Simulation summary

[PET-OMat-S (machine-learned potential)] NiAgRh₅ [R3m, No. 160]: VRH shear modulus G = 97.87 GPa, E_Hill = 252.6 GPa, elastic stiffness constant C11 = 376.3 GPa, elastic stiffness constant C12 = 136.4 GPa, elastic stiffness constant C13 = 109.6 GPa, elastic stiffness constant C33 = 346.5 GPa
[PET-OMat-S (machine-learned potential)] ScTi₂VO₆ [R3, No. 146], R3 site ordering, fraction of unlike pairs = 88%: VRH shear modulus G = 70.08 GPa, E_Hill = 185.7 GPa, elastic stiffness constant C11 = 274.8 GPa, elastic stiffness constant C12 = 147.7 GPa, elastic stiffness constant C13 = 126.4 GPa, elastic stiffness constant C33 = 243.6 GPa
[rVV10] C2H6P10S2 [P-1]: VRH shear modulus G = 14.08 GPa, E_Hill = 36.33 GPa, VRH Poisson's ratio = 0.290, electronic DOS in a window of about ±0.4 eV centered on the Fermi energy = 0.110 states/eV per atom
[PET-OMat-S (machine-learned potential)] Nb6FeRh [Pm-3]: VRH shear modulus G = 81.79 GPa, E_Hill = 215.2 GPa, elastic stiffness constant C11 = 371.9 GPa, elastic stiffness constant C12 = 106.1 GPa, elastic stiffness constant C44 = 58.46 GPa, VRH Poisson's ratio = 0.316